{"formula": "CaTi2O4", "sg": "Cmcm", "xc": "vdW-DF3-opt1", "D(E) averaged from about 0.4 eV below to about 0.4 eV above EF [states/eV per atom]": 0.427}
{"formula": "orthorhombic AlAgS2(010) surface", "sg": "#33", "case": "3.9-Å-thick slab", "xc": "HSE06", "average distance from each atom to its closest neighbor [Å]": 2.241, "slab thickness d between the centres of the outermost atoms [Å]": 3.160, "shortest nearest-neighbor distance [Å]": 2.154}
{"formula": "monoclinic AlGa5N3P3", "sg": "#8", "case": "neutral V_Ga (next to 4 P), 36-atom cell, μi = μi(pure element)", "xc": "AM05", "remark": "doubtful: it includes the strain energy of another functional's geometry", "E_form [eV]": 2.11}
{"formula": "beta-Ga2Se3", "sg": "Cc", "xc": "HSE06", "theoretical largest gap near EF [eV]": 2.129, "theoretical energy gap between occupied and unoccupied states [eV]": 2.129, "experiment": "band gap 1.98 eV (β, 300 K, electrical)"}
{"formula": "Ti2MnRh2AuGa2", "sg": "P-4m2", "xc": "PET-OMat-S (machine-learned potential)", "cell volume per atom [Å^3/atom]": 14.5}
{"formula": "trigonal RhLiSe2", "sg": "#164", "xc": "AM05", "theoretical direct band gap [eV]": 0.611}
{"formula": "tetragonal CuAu3", "sg": "#139", "xc": "MACE-MPA-0 (machine-learned potential)", "formation enthalpy [eV/atom]": -0.01, "experiment": "CuAu3 (phase not stated): formation enthalpy -16.1 kJ/mol (298 K)"}
{"formula": "monoclinic Sn8Pt3Ni5", "sg": "#12", "xc": "PBEsol", "formation enthalpy [eV/atom]": -0.42}
{"formula": "tetragonal Al5Ni4Ru", "sg": "#123", "xc": "MACE-MPA-0 (machine-learned potential)", "formation enthalpy [eV/atom]": -0.67}
{"formula": "tetragonal PuTe2(100) surface", "sg": "#129", "case": "10.9-Å-thick slab", "xc": "HSE06", "D(E) averaged from about 0.2 eV below to about 0.2 eV above EF [states/eV per atom]": 0.252, "spin polarisation in the vicinity of the Fermi level [%]": 49.73, "highest spin moment of any atom [μB]": 4.873}
{"formula": "orthorhombic ordered Mg0.25Zn0.75O(110) surface", "sg": "#63", "case": "11.0-Å-thick slab", "xc": "r2SCAN", "E_vac − E_VBM [eV]": 5.50}
{"formula": "Rb2IrF6", "sg": "Fm-3m", "case": "neutral Rb vacancy, 36-atom cell, from the pure elements", "xc": "SevenNet-0 (machine-learned potential)", "E_form [eV]": 4.37}
{"formula": "trigonal AlNiYb", "sg": "#157", "xc": "PBEsol", "remark": "doubtful", "lattice parameter a [Å]": 6.596, "c lattice constant [Å]": 4.103}
{"formula": "chalcopyrite AlAgTe2", "case": "Li_Al, substitution level 1/8", "xc": "HSE06", "substitutional energy [eV]": 1.49}
{"formula": "orthorhombic NbHf3CN2", "sg": "#44", "case": "neutral V_Nb, 35-atom cell, μi = μi(pure element)", "xc": "r2SCAN", "E_form [eV]": 3.48}
{"formula": "monoclinic RhCa2F8(001) surface", "sg": "#12", "case": "8.5-Å-thick slab", "xc": "vdW-DF2", "highest spin moment of any atom [μB]": 0.634}